First-principles data

AsLiO₅Zr [C2/c] by DFT (PBEsol) (remark: without LO-TO splitting) → ω_max(Γ) 904 cm-1
ordered Hg₀.₂₅Mg₀.₇₅Te [Amm2], under uniaxial strain of -1% in the [001] direction by SevenNet-l3i5+D3(BJ) (machine-learned potential) → volume per atom 34 Å^3/atom
AsGa₂In₂N₃ [Pmm2], ε_biax = +2.4% in the (010) plane by GFN1-xTB (tight binding) → volume per atom 17 Å^3/atom
AlMo₃Ni₃Ti₅ [Cmm2] by MACE-MPA-0 (machine-learned potential) → B0 146 GPa
MnNbTe₄ [P2/m], using the IrMnTe₄ cell parameters by PBEsol+DMFT → maximum PM-phase persistent d-shell moment 3.403 μ_B, instantaneous d-shell moment (maximum over sites) 3.573 μ_B
HfSn₂V₂Zr [Cmcm] by AM05 (remark: doubtful: it includes the strain energy of another functional's geometry) → ΔE_mix vs. I4/mmm HfVSn and I4/mmm ZrVSn 0.125 meV atom⁻¹
PtSe₈SnZr₂ [P3m1] by r2SCAN+SOC (remark: doubtful: it includes the strain energy of another functional's geometry) → formation energy -1.0 eV/atom
AlMgN₃Si [P2₁] by DFT (PBEsol) → B0 186 GPa
Ba2LaRuO6 [R-3] by GW (G0W0 from r2SCAN) (remark: not the ground state) → calculated electronic band gap 1.9 eV
Ag₃CoPd₂Sc₃Zn₃ [Imm2] by HSE06 hybrid DFT → mean density of states in a window of roughly ±0.4 eV centred on EF 0.425 states/eV per atom, spin polarization around the Fermi energy 2.18 %, largest local magnetic moment (spin contribution) 1.931 μ_B, ΔE_mix vs. F4̄3m ScPdAgZn and F4̄3m ScCoAgZn -1.598 meV atom⁻¹
MgCdZn2Te4 [P-42m] by PBEsol+D3(BJ) → calculated electronic band gap 1.1 eV
ILaO₄Y₂ [P4/mmm] by r2SCAN meta-GGA (remark: without LO-TO splitting) → ω_max(Γ) 527 cm-1
Al₃Ge₃Ni₄W₂ [I4/mmm] by DFT (PBEsol) → frequency of the lowest Γ-point optical mode (negative values denote imaginary frequencies) -92.60 cm-1
AlCuO₄Si [Imma] by DFT (PBEsol) (remark: without LO-TO splitting) → ω_max(Γ) 856 cm-1
AsCuV [P4/nmm] by DFT (PBEsol) → calculated electronic band gap 0.0 eV
VWS4 [Amm2] by r2SCAN+rVV10 → net magnetic moment μ 0.2 μB/atom
B₄TaZr [Immm] by DFT (PBEsol) → volume per atom 9 Å^3/atom
AcLuSe₃ [Cmcm] by HISS → volume per atom 28 Å^3/atom
F₆MoSr [I4/m] by DFT (PBEsol) → frequency of the lowest Γ-point optical mode (negative values denote imaginary frequencies) 23.94 cm-1
AuLaPdY [F4̄3m] by HSE06 hybrid DFT (remark: doubtful: it includes the strain energy of another functional's geometry) → formation energy -0.9 eV/atom
AlGa₃N₂P₂ [P3m1] by vdW-DF-C09 → mean density of states in a window of roughly ±0.2 eV centred on EF 0.091 states/eV per atom
AlAs₄GaIn₂ [Cm] by DFT (PBEsol) → frequency of the lowest Γ-point optical mode (negative values denote imaginary frequencies) 45.82 cm-1
LiNaRaSe₄Sn [I4̄], under uniaxial strain of +2.4% in the [001] direction by DFT (PBEsol) → volume per atom 29 Å^3/atom
Mo₃Ru [P4/mmm] by DFT (PBEsol) → elastic stiffness c13 222.9 GPa, elastic stiffness c33 399.9 GPa, elastic stiffness c44 111.9 GPa, VRH Poisson's ratio 0.338, speed of sound (longitudinal, polycrystalline) 6.281 km/s, isotropic aggregate VS 3.110 km/s